Simulation summary

AlRu (Pm-3m), freestanding (111) thin film (t = 1.12 nm), 13 atomic layers thick, Al-terminated top and bottom, top side covered with 6.5 ordered F adatoms per nm², current in the [1-21] direction at 300 K by PBEsol on rescaled r2SCAN geometries (remark: not checked against measurements) → ballistic conductance per unit width G/W 11.1 G₀/nm, ballistic conductance normalised to cross-sectional area 0.767 ×10¹⁵ S/m², bulk-normalized ballistic conductance per area 0.558, relative conductivity σ/σ_bulk (constant-τ approximation, same τ for both) 0.277, ballistic conductance normalised by that of the bare film for the same transport direction 1.08
splitting of the Si–Cl bond in Si(SiH3)3–Cl (a cluster mimicking Si after halogen-based etching) on reaction with HF under aqueous conditions, 2 extra explicit H2O, [etchant] = 1 M, associative pathway by LC-ωPBE-D3(BJ)/SMD//B3LYP-D4 (remark: this method missed its lab check) → ΔG‡ at 25 °C (maximum rise in G from the reactants or any prior minimum) 69.6 kJ/mol, log₁₀(k_TST/s⁻¹) per bond (25 °C, [etchant] = 1 M) 0.6
Cr at the Σ5 (210)[001] symmetric tilt grain boundary in fcc Rh, substituting for Rh 2.8 Å from the boundary plane, one solute atom per 0.81 nm² by r²SCAN (remark: this method missed its lab check) → dopant or impurity segregation energy, bulk Rh substitutional site as zero (negative if trapped) -0.02 eV
non-crystalline Ga2O3, O atom (bonded to 3 Ga; 1.85 Å from the defect) at an O vacancy (charge +2; the missing O was bonded to 3 Ga; nearest metals Ga at 1.6 Å, Ga at 2.5 Å, Ga at 2.7 Å, Ga at 3.2 Å and Ga at 3.3 Å) by r²SCAN (remark: not checked against measurements; a learned potential made the glass; without the cell's charged background, about 0.2 eV higher per unit of positive charge; with the core hole its sign may differ) → initial-state oxygen 1s core-electron binding energy minus its mean value in the film without defects 0.80 eV, initial-state oxygen 1s core-electron binding energy minus that of the same atom without the defect 0.67 eV
Rh3Li (Imm2), (111)-oriented single crystal, current direction [10-1], completely diffuse boundary scattering at the surfaces by r2SCAN + a Boltzmann size-effect model (remark: not checked against measurements; its bulk resistivity comes from a calculation that missed its lab check) → thin-film resistivity at 295 K and 5 nm thickness 17.6 uOhm cm, thin-film resistivity at 295 K and 10 nm thickness 14.4 uOhm cm, thin-film resistivity at 295 K and 20 nm thickness 12.7 uOhm cm
a free-standing (100) film of 8 cation layers cut from tetragonal (P42/nmc) Hf0.5Zr0.5O2, indexed on a 3.6 × 3.6 × 5.2 Å cell, Hf and Zr in alternate planes, with 1 HCl taken up on each face per 37 Å² cell by r2SCAN+rVV10 (remark: not checked against measurements) → surface energy (mean of both faces, relative to the crystal and free HCl at 0 K) 0.69 J/m^2, ΔE vs. bulk m-phase (P21/c) and free HCl at 0 K 295.7 meV per cation, parent-crystal ΔE vs. bulk monoclinic (P21/c) 94.5 meV per cation
hydroxylated α-Al2O3(0001) with a bridging OH density of 15.3 nm⁻², band of the bend of CH bonded to two C and Ru (mixed with the C-C stretch of CH2 bonded to two C; the 7th highest in wavenumber of 7 such; 3 modes per cell) at the reacting site after the step Ru(chd)(CO)3 → Ru(chd)(CO)2* + CO (chd = 1,3-cyclohexadiene), 1.4 nm² surface cell by PBEsol (remark: such values missed their lab check in r2SCAN+rVV10; the product may have lower forms) → mean harmonic wavenumber weighted by IR intensity 845 cm⁻¹
m-ZrO2, Se_O, O site in a shell of 4 Zr, mean radius 2.21 Å, charge states +5 and +4 with net moments of 1 μB and 0 μB respectively by DD-r2SCAN + one-dimensional multiphonon theory with HSE06 coupling (remark: it has rearranged away from the named sites; one charge is never the lowest (negative U); an unsure charge correction; the host also self-traps holes; the repulsion is overstated; such values missed their lab check badly, and real capture can be far faster) → hole capture cross-section σ_p at 300 K via direct multiphonon emission, defect charge q = +4 before capture 3.3e-23 cm²
MoOCl3 on Zn/Mo(110) at an Zn precoverage of 14.3 atoms/nm², supercell area of 1.12 nm² by RPBE//rev-vdW-DF2 (remark: the same calculation in rev-vdW-DF2 missed its lab check on clean surfaces; an adsorbed state may be short-lived; it may split as it lands) → ΔΔE_ads vs. clean surface (positive = weaker binding) 2.75 eV
ZnGaInO4 (P2/m), Vac_In–W_In center, Ga and Zn ordered in rows, charge +1, spin 1/2, on the In site with 6 O at a mean 2.19 Å and the In site with 6 O at a mean 2.19 Å, about C1 symmetry, nucleus: In with 6 O at 2.07 to 2.47 Å, 4.05 Å from the atom with the most spin by DD-PBE0 on HSE06 geometries → C_Q(¹¹⁵In) -248 MHz, net unpaired spin inside the atomic Voronoi polyhedron 0.000 electrons
single-layer SnSe2 stacked on polar single-layer CuBiP2Se6, √3×√3 overlayer rotated by 30° on a 1×1 polar layer strained to match it, the polar layer's out-of-plane polarization pointing away from SnSe2, which sits on the face lacking Cu by optB86b-vdW (remark: not checked against measurements) → valence band discontinuity (E_v of SnSe2 minus E_v of the polar layer) -0.022 eV, valence band edge E_v of SnSe2 referenced to the vacuum level beneath the polar layer -5.643 eV, ΔE_C (SnSe2 − polar layer) -0.286 eV, SnSe2 CBM referenced to the vacuum level on the polar-layer side -4.856 eV
CdSe (P6_3mc), hexagonal wurtzite, tensile loading parallel to [10-10], cell otherwise free to deform by r²SCAN → lowest phonon frequency at 17.5% tensile strain (small-supercell wavevectors, translational modes excluded, negative if imaginary) 0.82 THz
amorphous multicomponent oxide with In, Ga and Zn cations in a mole ratio of 1:2:1, Zn atom (bonded to 4 O; 3.45 Å from the defect) at an O vacancy holding one H (charge +1; as H on metal; the missing O was bonded to 1 In and 2 Ga; nearest metals Ga at 1.6 Å, Ga at 2.8 Å, In at 2.8 Å, In at 2.9 Å and Zn at 3.2 Å) by HSE06 on r2SCAN geometries (remark: such values missed their lab check; a learned potential made the glass) → ⁶⁷Zn quadrupolar coupling constant C_Q 25.2 MHz
clean β-Si3N4(0001) slab, band of the rock of CH3 bonded to Si (the 2nd highest in wavenumber of 3 such; 3 modes per cell) at the reacting site after the step SiMe3(NMe2) → SiMe3* + NMe2*, 1.5 nm² surface cell by r2SCAN+rVV10 (remark: not checked against measurements; the product may have lower forms) → out-of-plane IR intensity per cell 24 km/mol
the gas-phase ion-pair formation e⁻ + Cr(CO)4(NCMe) → Cr(CO)3(NCMe)⁻ + CO⁺ + e⁻, NCMe: acetonitrile by B2GP-PLYP-D3(BJ)//ωB97X-D3(BJ) (remark: not checked against measurements; spin-contaminated) → thermochemical onset at 0 K 14.49 eV
amorphous oxide of In and Zn in the atomic ratio 1:5, Zn atom (bonded to 4 O at 1.95 to 2.02 Å), defect-free quenched configuration #3 by HSE06 on r2SCAN geometries (remark: such values missed their lab check; a learned potential made the glass) → ⁶⁷Zn quadrupolar coupling constant C_Q 12.6 MHz
aqueous TaO(OH)2-OTaO(OH)2 + HF2⁻ reaction (Ta–O cleavage, Ta2O5 cluster model), extra explicit H2O: 3, etchant: 1 mol/L, path: alternative to lowest found, mechanism: metal binds incoming group first by ωB97M-V/C-PCM//B3LYP-D4 (remark: this method missed its lab check; the metal has fewer neighbors than in many solids, so may react far more easily than its film; the metal may hold too few waters; ωB97M-V's barriers on metals are below measured ones; forms with a further bridge, which can be much lower, were left out) → ΔG‡ at 25 °C (maximum rise in G from the reactants or any prior minimum) 81.1 kJ/mol
CH2CHCC adsorbed on Al-terminated Ni2Al3(10-11) by rev-vdW-DF2 (remark: this method missed its lab check) → formation energy ΔE_f with respect to gaseous CH4 and H2 4.10 eV
individual chromium adatom on the surface of monolayer 1T-ZrS2 by r2SCAN+rVV10 (remark: may depend on the cell and k-mesh) → nearest-neighbor S distance at the saddle point of the minimum-barrier hop 2.32 Å, height h at the TS of the most favorable hop, above the top atom of the clean surface 1.29 Å, Bader charge in the transition state (TS) of the easiest hop 0.92 e, Hirshfeld spin moment (absolute value) of the diffusing adatom at the top of the lowest hopping barrier 4.35 Bohr magnetons
GaN, As_N–As_N center, net magnetization 1 μB (q = +1), 0 μB (q = 0) by HISS (remark: such values missed their lab check) → spectral width of the emission at T = 0 K (e⁻ capture, initial q = +1) 0.39 eV, emission FWHM at 0 K for hole capture in charge state 0 0.35 eV
near-interface Ge vacancy in SiO2/Si0.5Ge0.5(001) (Si0.5Ge0.5 pseudomorphic to Si), 6.4 Å into Si0.5Ge0.5 from interface 1, local environment 2 Ge + 2 Si by r²SCAN (remark: one site in one model; a nearby site is lower; a lower state of another sort isn't counted; the defect moves or rebonds away from this site; the same calculation in HSE06 missed its lab check) → effective correlation energy U for defect charge q = -3 0.19 eV
Si2H6 adsorbed on Si-terminated Mo3Si(110) precovered with 7.4 Br per nm², supercell area of 1.35 nm² by rev-vdW-DF2 → longest Si-H bond length in the adsorbate 1.50 Å, Si–Si bond distance in the adsorbate 2.35 Å
(2×1)-reconstructed Si(100) surface with each dimer atom capped by a single H, band of the Ru-C stretch of CH bonded to two C and Ru (mixed with the skeletal bend at CH bonded to two C and Ru; one mode per cell) at the reacting site after the step Si-H* + Ru(EtCp)(dmpd) → Si-Ru(EtCp)* + Hdmpd (dmpd = 2,4-dimethylpentadienyl), 1.2 nm² surface cell by PBEsol (remark: not checked against measurements; the product may have lower forms) → out-of-plane IR intensity per cell 0.1 km/mol
gas-phase abstraction reaction of Ta(CH3O)5 with OH to give Ta(CH3O)4(HCHO) and H2O by PW6B95-D3(BJ)//ωB97X-D3(BJ) (remark: the same calculation in ωB97M-V missed its lab check on transition metals' reaction enthalpies) → H(products) − H(reactants) at 298 K -102.0 kJ/mol